Simulation summary

r2SCAN predicts that Ag2In2SeS3 in C2 (+1.5% biaxial strain in the (001) plane) has a lowest optical phonon frequency at Γ (imaginary shown as negative) of 29.99 cm^-1.